Task: estimate the GFN1-xTB (tight binding) result for ZrTi7N8 in P2/m.
Answer: atomic volume 9.2 A^3/atom

Task: estimate the PET-MAD-S 1.6 (machine-learned potential) result for TiPtSi2 in Pmmm (remark: doubtful).
Answer: atomic volume 14.0 A^3/atom